{"compound": "Zn₂Mg₂CaSrGe₄", "space_group": "C222", "method": "GGA-PBEsol", "average distance from Ca to its 16 nearest neighbors [Å]": 3.413}